First-principles data

Within r2SCAN, the (103) tetragonal LaPt2Ge2 surface is found to have a surface energy per unit area of 1.13 J/m^2.
GaN with 1 C added and 2 N removed (q = −1, structure 284848) was studied in PBEsol, where its energy relative to the starting structure equals -4.18 eV.